Calculations on the gas-phase dissociative electron attachment e⁻ + InFCl2 → InFCl⁻ + Cl with CCSD(T)//ωB97X-D3(BJ) (remark: not checked against measurements) yield a thermodynamic threshold (T = 0 K) of 0.35 eV.

Calculations on the gas-phase dissociative ionization e⁻ + SbOF → SbO⁺ + F + 2 e⁻ with ωB97M-V//ωB97X-D3(BJ) (remark: not checked against measurements) yield a thermodynamic threshold (T = 0 K) of 12.79 eV.

Calculations on the gas-phase ion-pair formation e⁻ + ZrCpBr3 → ZrBr3⁺ + Cp⁻ + e⁻ with ωB97M-V//ωB97X-D3(BJ) (remark: not checked against measurements) yield a thermodynamic threshold (T = 0 K) of 10.22 eV.

Calculations on dissociative ionization of gas-phase SnH(NH2)3 by electron impact to give Sn(NH2)3⁺ + H + 2e⁻ with ωB97M-V//ωB97X-D3(BJ) (remark: not checked against measurements; a structure keeps a stray imaginary mode) yield a thermodynamic threshold (T = 0 K) of 9.54 eV.

With r²SCAN-D4//ωB97X-D3(BJ), we obtain for electron-impact cracking of Ru(CO)3(PH3) gas to Ru(CO)3⁺ + PH3 + 2e⁻ (remark: not checked against measurements) a thermodynamic threshold (T = 0 K) of 9.29 eV.

Calculations on the gas-phase dissociative ionization e⁻ + InH3(OMe2) → InH3⁺ (as loosely held pieces) + Me2O + 2 e⁻ with PBE0-D3(BJ)//ωB97X-D3(BJ) (remark: not checked against measurements) yield a thermodynamic threshold (T = 0 K) of 9.99 eV.

With PBE0-D3(BJ)//ωB97X-D3(BJ), we obtain for the appearance of F⁺ from gaseous GeF2 under electron impact (co-products: GeF + 2 e⁻) (remark: not checked against measurements) a thermodynamic threshold (T = 0 K) of 22.93 eV.

Calculations on the gas-phase dissociative electron attachment e⁻ + Zn(SH) → Zn + SH⁻ with ωB97M-V//ωB97X-D3(BJ) (remark: not checked against measurements) yield a thermodynamic threshold (T = 0 K) of -1.06 eV.

Calculations on dissociative ionization of gas-phase MoF5Cl by electron impact to give MoF4Cl⁺ + F + 2e⁻ with CCSD(T)//ωB97X-D3(BJ) (remark: not checked against measurements; some of this molecule's thresholds have a large triples correction) yield a thermodynamic threshold (T = 0 K) of 13.17 eV.

Calculations on the gas-phase dissociative ionization e⁻ + SnMe3(OH) → SnMe3 + OH⁺ + 2 e⁻ with CCSD(T)//ωB97X-D3(BJ) (remark: not checked against measurements) yield a thermodynamic threshold (T = 0 K) of 17.08 eV.

With B2GP-PLYP-D3(BJ)//ωB97X-D3(BJ), we obtain for electron-impact cracking of GaCl2(PH3) gas to GaCl2⁺ + PH3 + 2e⁻ (remark: not checked against measurements) a thermodynamic threshold (T = 0 K) of 8.61 eV.

With ωB97M-V//ωB97X-D3(BJ), we obtain for H⁻ formation from gaseous InH(NH2)2 by electron-induced ion-pair dissociation, leaving In(NH2)2⁺ (remark: not checked against measurements) a thermodynamic threshold (T = 0 K) of 8.95 eV.

With B2GP-PLYP-D3(BJ)//ωB97X-D3(BJ), we obtain for the appearance of F⁺ from gaseous WF4Cl2 under electron impact (co-products: WF3Cl2 + 2 e⁻) (remark: not checked against measurements) a thermodynamic threshold (T = 0 K) of 21.79 eV.

Calculations on the reaction BaCl2(g) + e⁻ → BaCl(g) + Cl⁻(g) with r²SCAN-D4//ωB97X-D3(BJ) (remark: not checked against measurements) yield a thermodynamic threshold (T = 0 K) of 1.47 eV.

Calculations on the gas-phase dissociative ionization e⁻ + HCOOMe → CH2OCHO⁺ + H + 2 e⁻ (parent molecule: methyl formate) with ωB97M-V//ωB97X-D3(BJ) yield a thermodynamic threshold (T = 0 K) of 11.96 eV.

Calculations on electron-impact cracking of HfCl3(OCH2CF3) gas to HfCl3⁺ + OCH2CF3 + 2e⁻ with ωB97M-V//ωB97X-D3(BJ) (remark: not checked against measurements) yield a thermodynamic threshold (T = 0 K) of 13.15 eV.

Calculations on the gas-phase dissociative electron attachment e⁻ + InPhCl2 → InPhCl + Cl⁻ with r²SCAN-D4//ωB97X-D3(BJ) (remark: not checked against measurements) yield a thermodynamic threshold (T = 0 K) of 0.32 eV.

Calculations on the gas-phase dissociative electron attachment e⁻ + AlH2(SMe) → AlH2⁻ + SMe with r²SCAN-D4//ωB97X-D3(BJ) (remark: not checked against measurements) yield a thermodynamic threshold (T = 0 K) of 2.80 eV.

Calculations on gas-phase OH⁺ formation via e⁻ + TiF(OH)3 → TiF(OH)2 + OH⁺ + 2e⁻ with PBE0-D3(BJ)//ωB97X-D3(BJ) (remark: not checked against measurements) yield a thermodynamic threshold (T = 0 K) of 17.36 eV.

Calculations on the gas-phase dissociative electron attachment e⁻ + SnMe → Sn + CH3⁻ with r²SCAN-D4//ωB97X-D3(BJ) (remark: not checked against measurements; an atom's spin-orbit lowering may be too small) yield a thermodynamic threshold (T = 0 K) of 2.24 eV.

With ωB97M-V//ωB97X-D3(BJ), we obtain for the gas-phase dissociative electron attachment e⁻ + IrClBr2 → IrBr2 + Cl⁻ (remark: not checked against measurements) a thermodynamic threshold (T = 0 K) of -1.17 eV.

With B2GP-PLYP-D3(BJ)//ωB97X-D3(BJ), we obtain for the reaction MoFCl5(g) + e⁻ → MoCl5(g) + F⁻(g) (remark: not checked against measurements) a thermodynamic threshold (T = 0 K) of -0.36 eV.

With r²SCAN-D4//ωB97X-D3(BJ), we obtain for the electron-attachment-induced fragmentation of vapor-phase SiF2I2 into SiF2I⁻ and neutral I (remark: not checked against measurements) a thermodynamic threshold (T = 0 K) of 0.42 eV.

With PBE0-D3(BJ)//ωB97X-D3(BJ), we obtain for the reaction CH3I(g) + e⁻ → CH3(g) + I⁻(g) (remark: not checked against measurements) a thermodynamic threshold (T = 0 K) of -0.60 eV.

With ωB97M-V//ωB97X-D3(BJ), we obtain for the gas-phase dissociative ionization e⁻ + ZrCp2Me → ZrCp2⁺ + CH3 + 2 e⁻ (remark: not checked against measurements) a thermodynamic threshold (T = 0 K) of 8.16 eV.

Calculations on the gas-phase dissociative electron attachment e⁻ + GeOBr2 → GeBr2 + O⁻ with CCSD(T)//ωB97X-D3(BJ) (remark: not checked against measurements) yield a thermodynamic threshold (T = 0 K) of 2.12 eV.

Calculations on F⁻ formation from gaseous CFCl by electron-induced ion-pair dissociation, leaving CCl⁺ with PBE0-D3(BJ)//ωB97X-D3(BJ) (remark: not checked against measurements) yield a thermodynamic threshold (T = 0 K) of 10.75 eV.

With PBE0-D3(BJ)//ωB97X-D3(BJ), we obtain for the gas-phase dissociative ionization e⁻ + 1,3-C4F6 → CF2CFCCF2⁺ + F + 2 e⁻ (parent molecule: hexafluoro-1,3-butadiene) a thermodynamic threshold (T = 0 K) of 12.85 eV.

With r²SCAN-D4//ωB97X-D3(BJ), we obtain for the gas-phase dissociative ionization e⁻ + ZnCl2(py) → ZnCl(py) + Cl⁺ + 2 e⁻ (py: pyridine) (remark: not checked against measurements) a thermodynamic threshold (T = 0 K) of 17.74 eV.

With ωB97M-V//ωB97X-D3(BJ), we obtain for the gas-phase ion-pair formation e⁻ + ZrMeF3 → ZrMeF2⁺ + F⁻ + e⁻ (remark: not checked against measurements) a thermodynamic threshold (T = 0 K) of 10.77 eV.

With CCSD(T)//ωB97X-D3(BJ), we obtain for the gas-phase dissociative ionization e⁻ + PhSH → C6H5S⁺ (SMILES [S]c1ccccc1) + H + 2 e⁻ (parent molecule: benzenethiol) (remark: not checked against measurements; a ground state's spin is unsure; spin-contaminated) a thermodynamic threshold (T = 0 K) of 11.82 eV.

Calculations on the gas-phase dissociative electron attachment e⁻ + MnMe(CO) → Mn(CO)⁻ + CH3 with ωB97M-V//ωB97X-D3(BJ) (remark: not checked against measurements; a structure keeps a stray imaginary mode; spin-contaminated) yield a thermodynamic threshold (T = 0 K) of 1.77 eV.